Within HSE06 hybrid DFT, a (101)-oriented surface of ordered Ta0.5Nb0.5C in I41/amd, #141 (d_slab = 8.0 Å) is found to have a density of states within about 0.2 eV of the Fermi energy of 0.282 states/eV per atom.
Within MS0, a 2D sheet of Se3Te3TiZr2 in Cm, #8 (2 monolayers) is found to have a density of states within about 0.2 eV of the Fermi energy of 0.192 states/eV per atom.